Calculated properties

Compound  Space group  Case  observed  Method  Remark  Result
Ru$_{3}$ZrSr$_{4}$O$_{12}$  C2/m, monoclinic  -  -  r2SCAN  the magnetic order is undecided  largest local moment 1.14 μ_B; saturation magnetization 0.00 T
NbSiO$_{4}$  Pnma, orthorhombic  -  -  r2SCAN  -  bulk elastic modulus 133 GPa
Ta$_{4}$CN  C2/m, monoclinic  Cr in dilute solid solution  -  PBEsol  -  E$_{sol}$(Cr_Ta) 0.78 eV; ΔH$_{sol}$(Cr on Ta site) at saturation 0.78 eV; ΔV per Cr-for-Ta substitution -4.4 Å³
Pb$_{3}$Se$_{2}$O$_{6}$I$_{2}$  C2/c, monoclinic  -  -  r2SCAN  -  formation energy -1.04 eV atom⁻¹
MoHf$_{7}$O$_{16}$  Fm$\bar{3}$m, cubic  -  -  r2SCAN0  -  volume 10.5 Å3/atom
Zn$_{8}$Se$_{7}$S  F$\bar{4}$3m, cubic  lithium-for-zinc substitution (Li$_{Zn}$)  -  derived from HSE06 and from a hydrogen-like model (on r2SCAN's band mass)  -  distance from the dopant's acceptor transition level to the nearer of the VBM and CBM 0.12 eV
ZrCuKS$_{3}$  Cmcm, orthorhombic  (130)-oriented surface  -  the study of adsorption in HSE06+D4 (starting from r2SCAN+rVV10's structures)  -  energy change on hydrogen adsorption using the HSE06 hybrid functional with Grimme's D4 dispersion 0.65 eV
Li$_{12}$Fe$_{3}$GeH$_{4}$P$_{8}$O$_{32}$  P$\bar{1}$, triclinic  -  -  r2SCAN+U  -  volume 9.7 Å3/atom
BeAg₂SiSe₄  I4̄, tetragonal  neutral Se vacancy, selenium chemical potential at its upper limit  -  r2SCAN  -  formation energy E$_{f}$ 2.26 eV
Cu$_{2}$MgGe$_{2}$  I4/mmm, tetragonal  -  -  r2SCAN  -  volumetric mass density 6.13 g/cm3; energy relative to competing phases 112 meV/atom; cohesive energy per atom 3.47 eV atom⁻¹; DOS at the Fermi level 0.31 per eV per atom
La$_{2}$Sr$_{2}$O$_{5}$  Cmcm, orthorhombic  (132)-oriented surface  -  r2SCAN+rVV10  -  γ$_{surf}$ 0.97 J m-2
La$_{2}$RbSe$_{3}$  P6$_{3}$/mmc, hexagonal  -  -  r2SCAN  -  bulk elastic modulus 43 GPa
Sc$_{5}$AsS$_{4}$  Immm, orthorhombic  -  -  r2SCAN+rVV10  -  bulk elastic modulus 105 GPa
AuSrO$_{2}$  C2/m, monoclinic  -  -  r2SCAN  -  formation energy -1.69 eV atom⁻¹
Al$_{23}$GaCa$_{16}$O$_{52}$  I$\bar{4}$, tetragonal  -  -  r2SCAN  -  volume 14.8 Å3/atom
copper disulfide (CuS$_{2}$)  Pnnm, orthorhombic  -  CuS2 (pyrite type, Pa-3): density = 4.24 g/cm³  r2SCAN  -  volumetric mass density 4.32 g/cm3; energy relative to competing phases 7 meV/atom; cohesive energy per atom 3.44 eV atom⁻¹; DOS at the Fermi level 0.42 per eV per atom
wurtz-stannite CdAg$_{2}$GeS$_{4}$  -  -  -  r2SCAN+rVV10  -  area-weighted mean surface energy from the Wulff construction 0.46 J m-2
IrNiP  Pnma, orthorhombic  -  -  r2SCAN  -  formation energy -0.40 eV atom⁻¹
Ir$_{2}$VTi  Cmcm, orthorhombic  -  -  r2SCAN  -  formation energy -0.81 eV atom⁻¹
La12Y11BiO24(O2)12  Cm  -  -  r2SCAN  -  volumetric mass density 5.88 g/cm3; energy relative to competing phases 42 meV/atom; cohesive energy per atom 6.27 eV atom⁻¹
HfVW  Imma  -  -  r2SCAN  -  bulk elastic modulus 195 GPa
kappa-phase CoMo$_{4}$Hf$_{9}$  -  -  -  r2SCAN+rVV10  -  bulk elastic modulus 152 GPa
Sn$_{3}$Te$_{4}$  R$\bar{3}$m, rhombohedral  -  -  r2SCAN+rVV10  -  volumetric mass density 6.47 g/cm3; energy relative to competing phases -1 meV/atom; cohesive energy per atom 3.17 eV atom⁻¹; DOS at the Fermi level 0.48 per eV per atom
Sc2ZrO  Cmmm  -  -  r2SCAN+rVV10  -  volume 17.5 Å3/atom